Computed values

When Ag3C6KRb2 in No. 12 is calculated with HSE06 hybrid DFT, the calculated band gap is 3.49 eV.
When the (110) face of AgBaS2ScSe in No. 63 (11.5 Å film) is calculated with MS-B86bl, the ionisation energy is 4.42 eV.